Simulation summary

- Ge1 Mn3 N1 in Cmcm, #63: DFT (r2SCAN) logarithmic derivative of the magnetic moment with respect to volume 0.82, K 83.7 GPa
- Zr-Pt-Cu compound ZrPt2Cu in P4/mmm, #123: DFT (r2SCAN) unscreened free-electron (Drude) plasma energy 4.96 eV, minimum unscreened plasma energy over polarizations 3.72 eV, lowest-energy plasmon 12.13 eV, solar absorptivity of the opaque material 48 %, daylight transmittance of a 10 nm film 16 %, hyperbolic bandwidth 0.05 eV
- Cu1 O4 S1 in Pban, #50: r²SCAN+rVV10 shifted to the HSE06 gap n∞ 1.84, ε∞ 3.37, index of refraction n for 589 nm light 1.91, birefringence Δn at long wavelengths 0.234, double refraction for 589 nm light 0.302, νd 12 [experiment: Cu1 O4 S1 (orthorhombic): refractive index = 1.739 (single value listed)]
- rubidium magnesium ruthenium oxide (RbMgRu2O8) in P-3, #147: DFT (r2SCAN) enthalpy of formation -1.4 eV per atom
- Ge3 P1 Te4 Y8 in R-3m, #166: r²SCAN+rVV10 average Bader volume per Y atom 16.4 Å3, average Bader volume per Ge atom 35.3 Å3, average Bader volume per P atom 33.0 Å3, average Bader volume per Te atom 40.4 Å3
- MnZrF6·5H2O in C2, #5: r²SCAN+U+rVV10 EFG Vzz (Mn) 1.55 ×10²¹ V/m², Mn quadrupolar asymmetry parameter ηQ 0.61, magnitude of the Mn quadrupole coupling constant 12.4 MHz, position of the highest-frequency peak in the manganese NQR spectrum 3.49 MHz
- Mg3 Se2 Te1 in Cc, #9: r²SCAN+rVV10 effective mass of holes along c* 0.60 m_0, hole effective mass along the a axis 2.3 m_0, mh* (∥ b) 9.7 m_0
- MnNiPt6 in P4/mmm: DFT (r2SCAN) ρ × λ (worst axis) 10.5 ×10⁻¹⁶ Ω m²
- zinc oxide (ZnO) in Pbca, #61: DFT (r2SCAN) dNN(Zn–O) 1.94 Å
- Bi2 Cl7 Se4 in P-1, #2: r²SCAN+rVV10 average Bader volume per Bi atom 20.9 Å3, average Bader volume per Se atom 27.5 Å3, average Bader volume per Cl atom 30.5 Å3
- Sr-Ir-Cu compound Sr2Ir2Cu in Immm, #71: DFT (r2SCAN) Ir–Ir nearest-neighbor distance 2.48 Å, dNN(Ir–Cu) 2.63 Å, dNN(Sr–Cu) 3.12 Å
- Ni-Pd-Zn compound NiPd4Zn in P4/mmm, #123: DFT (r2SCAN) electronic density of states at the Fermi level N(EF) 0.56 per eV per atom